Compound, Symmetry, System, Functional, Remark, Result
Fe5Si, P4/mmm, "(101) surface, 10.6 Å film", HSEsol, doubtful: it includes the strain energy of another functional's geometry, surface energy σ 2.17 J/m²
Pd3AuBi2Sb6, R-3, "neutral Bi-on-Au antisite, 48-atom cell, from the pure elements", SevenNet-0 (machine-learned potential), -, formation energy 0.47 eV
Sr4Cu4SOSe2F4, I4mm, -, PBEsol, doubtful: the cell and its end members may not have kept one structure, ΔE_mix vs. P4mm Sr2Cu2SSeF2 and P4mm Sr2Cu2OSeF2 2.481 meV per atom
strontium magnesium arsenide SrMg2As2, P-3m1, "(11-20) surface plane, 17.6 Å film", LDA, doubtful: it includes the strain energy of another functional's geometry, surface energy σ 0.90 J/m²
uranium technetium carbide UTcC2, Pnma, -, PBEsol, -, ΔEf -0.23 eV/atom
Sr-Rh-Zn compound SrRh2Zn, R-3m, -, PBEsol, -, cell volume per atom 21.7 Å³/atom
KAuC2, P4/mmm, "(110) surface, 14.9 Å film", r²SCAN, -, surface energy σ 0.17 J/m²
calcium copper gallium germanide CaCu2GaGe, Imm2, "neutral germanium-site vacancy (VGe), 25-atom cell, from the pure elements", MACE-MPA-0 (machine-learned potential), -, formation energy 1.28 eV